DFT results

With HSE06, we obtain for triclinic MnAu2Ag6 in P-1, #2 (-2% uniaxial deformation along [100]) a magnetic moment per atom of 0.51 Bohr magnetons per atom. With PBEsol, we obtain for NiAs-type PtSn ((11-20) in-plane biaxial strain of +1.5%) a density of states within about 0.2 eV of the Fermi energy of 0.382 states/eV per atom, a mean magnitude of the group velocity on the Fermi surface of 9.292 10⁵ m/s, a strain energy of 5.069 meV/atom and a mean in-plane stress (negative in compression) of 2.826 GPa.